Calculated properties

triclinic YNbPd$_2$Se$_5$ (#1) was studied in r²SCAN+rVV10, where its cell volume per atom equals 23.1 Å3/atom. Within DFT (r2SCAN), orthorhombic SrZnGa$_2$S$_5$ (#19) is found to have a cell volume per atom of 23.3 Å3/atom. trigonal Nb$_5$N$_4$ (#157) was studied in DFT (r2SCAN), where its cell volume per atom equals 11.6 Å3/atom. Within r²SCAN+U, monoclinic BaNiInO$_4$ (#9) is found to have a cell volume per atom of 13.2 Å3/atom. Within r²SCAN+rVV10, triclinic Bi$_2$NiS$_5$ (#1) is found to have a cell volume per atom of 22.8 Å3/atom. Within DFT (r2SCAN), monoclinic Ca$_2$RhSi (#14) is found to have a cell volume per atom of 23.8 Å3/atom. Within DFT (r2SCAN), trigonal Al$_5$N$_4$ (#156) is found to have a cell volume per atom of 11.6 Å3/atom. Within HSEsol, tetragonal LiGaSiSe$_4$ (#82) is found to have a cell volume per atom of 24.1 Å3/atom. Within optB86b-vdW, tetragonal Cr$_4$Pd (#87) is found to have a cell volume per atom of 12.6 Å3/atom. Within DFT (r2SCAN), tetragonal V$_2$RuAg (#139) (ISPIN = 1) is found to have a cell volume per atom of 14.1 Å3/atom. Within r²SCAN+U, triclinic Li$_3$Ni$_5$OF$_{11}$ (#1) is found to have a cell volume per atom of 10.3 Å3/atom. Within DFT (r2SCAN), Yb2MoN4 (Fd-3m) is found to have a cell volume per atom of 13.6 Å3/atom. Within DFT (r2SCAN), hexagonal ZnRu$_2$O$_5$ (#194) is found to have a cell volume per atom of 11.9 Å3/atom. CoMn2Y (F-43m) was studied in DFT (r2SCAN), where its cell volume per atom equals 17.2 Å3/atom. NaAgO2 (P21/c) was studied in DFT (r2SCAN), where its cell volume per atom equals 12.9 Å3/atom. monoclinic AlZr$_2$Se$_6$ (#12) was studied in r²SCAN+rVV10, where its cell volume per atom equals 25.2 Å3/atom.